Simulation summary

Formula	System	Theory	Result
the intermediate in the aqueous oxidation of the Si-Si bond of Si(OH)3-SiH2SiH3 (a cluster model of silicon) by peracetic acid	3 further explicit waters, etchant at 1 mol/L, multistep oxidation; at this point: adduct	ωB97M-V/SMD//B3LYP-D4	Si-Si Wiberg bond order (bond to the leaving group) 0.82; charge of the central Si in Knizia's intrinsic atomic orbital scheme 1.52 e; IAO partial charge of the leaving silicon atom 0.11 e
solvated second intermediate (INT2) in HF2⁻ cleavage of the Si-Si bond of cluster Si(SiH3)F2-SiH3 (Si model) in aqueous solution	6 further explicit waters, etchant at 1 mol/L, associative path; at this point: adduct	ωB97M-V/SMD//B3LYP-D4	Si-Si Wiberg bond order (bond to the leaving group) 0.79; charge of the central Si in Knizia's intrinsic atomic orbital scheme 1.37 e; IAO partial charge of the leaving silicon atom 0.17 e
the intermediate in the aqueous cleavage of the Si-Si bond of Si(SiH3)F2-SiH3 (a cluster model of silicon) by OH⁻	4 further explicit waters, etchant at 1 mol/L, associative path; at this point: adduct	ωB97M-V/SMD//B3LYP-D4	Si-Si Wiberg bond order (bond to the leaving group) 0.90; charge of the central Si in Knizia's intrinsic atomic orbital scheme 1.19 e; IAO partial charge of the leaving silicon atom 0.28 e; bond order (Wiberg) of the new Si–O linkage 0.70
SiF3-SiH2OH (Si cluster model), second transition state of Si-Si bond cleavage by F⁻ in aqueous solution	3 further explicit waters, etchant at 1 mol/L, associative path; at this point: Si-O forms, Si-Si breaks and H transfer	ωB97M-V/SMD//B3LYP-D4	Si-Si Wiberg bond order (bond to the leaving group) 0.20; charge of the central Si in Knizia's intrinsic atomic orbital scheme 1.98 e; IAO partial charge of the leaving silicon atom 0.17 e; Wiberg index for the partially formed Si-O bond 0.61